Calculated properties

| compound | system | method | remark | net Bader charge of the reacting Hf atom at the TS [e] | net Bader charge of the reacting F atom at the TS [e] | net Bader charge of the reacting N atom at the TS [e] | net Bader charge of the reacting H atom at the TS [e] |
|---|---|---|---|---|---|---|---|
| F-terminated amorphous HfO2 (6.7 F nm⁻²) | reaction F* + aniline → NHPh* + HF, 1.19 nm² supercell | r²SCAN+rVV10 | one patch of a glass that a learned potential made; the slab has a lower form | 2.80 | -0.73 | -1.33 | 0.75 |